DFT results

## hydroxylated monoclinic HfO2(-111), with 2.3 terminal OH and 2.3 bridging OH per nm², N atom (in C12H30N4W; bonded to C and W, and to Hf of the surface) of reacted W(NtBu)2(NMe2)2 (turned into C12H31N4OW (with OH from the slab, on Hf and O)), coverage 0.57 per nm²
HSE06 ΔSCF on r2SCAN+rVV10 geometries results
remark: not checked against measurements; other products may be lower
core-level N 1s binding-energy shift (relative to N bonded to C and W in gaseous W(NtBu)2(NMe2)2): -0.27 eV

## clean (10-10) surface of AlN, N atom (bonded to 2 C and Si, and to Al of the surface) of intact adsorbed SiH3(NiPr2), surface coverage 1.08 nm⁻²
HSE06 ΔSCF on r2SCAN+rVV10 geometries results
remark: not checked against measurements; at best metastable, as a reacted form is lower
N 1s core-level shift (CLS) referenced to N coordinated by 2 C and Si in gas-phase SiH3(NiPr2): 1.23 eV

## amorphous SiO2 with 4.1 OH per nm², N atom (in a molecule with no bond to the surface; bonded to 2 C and Ta; one of 4 alike) of intact adsorbed Ta(NMe2)5, coverage 0.69 per nm²
PBEsol ΔSCF on r2SCAN+rVV10 geometries results
remark: not checked against measurements; one small patch, and a learned potential made the glass; the surface is metastable, as it has a lower form; at best metastable, as a reacted form is lower
N 1s core-level shift referenced to N with 2 C neighbours and one Ta neighbour in Ta(NMe2)5 vapour, averaged over 4 such atoms: -0.06 eV

## clean Ge(100)-p(2×2) surface with asymmetric dimers, N atom (in C2H6N; bonded to 2 C, and to Ge of the surface) of the adsorbed product of the step SiH(NMe2)3 → SiH(NMe2)2* + NMe2*, surface coverage 0.78 nm⁻²
PBEsol ΔSCF on r2SCAN+rVV10 geometries results
remark: not checked against measurements; the product may have lower forms
chemical shift ΔE_b of the N 1s core level relative to N with 2 C and one Si as bonded neighbours in an isolated HSi(NMe2)3 molecule: -1.31 eV